Calculated properties

With B3PW91, we obtain for Mg3Mn2HgS6 [P3m1] (remark: not the ground state) a volume of 23.3 Å³/atom.